At the DFT (PBE) level, Cu₂LaSi₂ (100) (#139) (d_slab = 4.1 Å) shows a work function Φ of 3.73 eV.

At the DFT (PBE) level, the (010) surface of TaNbBi2 (Imm2) (5.8 Å film) shows a work function Φ of 4.02 eV.